Simulation summary

formula  space group  functional  remark  maximum zone-center phonon frequency (no LO-TO splitting) [cm-1]
rhombohedral HfIn2N2  R-3m  LDA  without LO-TO splitting  595